DFT results

Q: What does HSE06 hybrid DFT give for orthorhombic CsFeMoO₅ [Pna2₁]?
A: The calculated least direct gap is 3.14 eV.

Task: estimate the r2SCAN+rVV10 result for orthorhombic LaBiPdS₅ [Pca2₁].
Answer: calculated least direct gap 0.81 eV